r2SCAN molecular dynamics run on clean Al(111) surface, recoil ejection of Al from the surface, kick 50° from the outward normal at a random open azimuth to the Al atom, which has 9 Al-Al bonds to the surface and is outermost, 0.83 nm² cell at 0 K, one trajectory after a recoil of 6.658 eV finished: rise of the Al (at 12.02 fs) = 0.53 Å, rise of the Al (at 24.18 fs) = 1.07 Å, rise of the Al (at 34.03 fs) = 1.55 Å, rise of the Al (at 44.16 fs) = 2.04 Å, rise of the Al (at 54.9 fs) = 2.53 Å, rise of the Al (at 68.57 fs) = 3.07 Å